With r2SCAN, we obtain for SrCuGe in P6₃/mmc a lowest optical phonon at the zone centre (negative if imaginary) of 69.13 cm⁻¹.